Computed values

## Ga2TeSe2 in Cc
HSE06 results
calculated minimum direct energy gap: 1.15 eV
calculated Eg^SOC: 1.09 eV
calculated min. direct gap (incl. SOC): 1.11 eV